First-principles data

## 3C-SiC [F-43m], Fe on C's site
HSE06 results
nearest-neighbour Fe–C distance, charge state +3: 2.04 Å
Fe displacement from the ideal lattice site, charge state +3: 1.49 Å
nearest-neighbour Fe–Si distance, charge state +2: 2.16 Å
Fe displacement from the ideal lattice site, charge state +2: 1.04 Å
nearest-neighbour Fe–Si distance, charge state +1: 2.10 Å
Fe displacement from the ideal lattice site, charge state +1: 1.15 Å